DFT results

* trigonal PbCdTeO6 in No. 149, on the lattice of MnPbTeO6: MS-B86bl density of states within about 0.2 eV of the Fermi level 0.446 states/eV per atom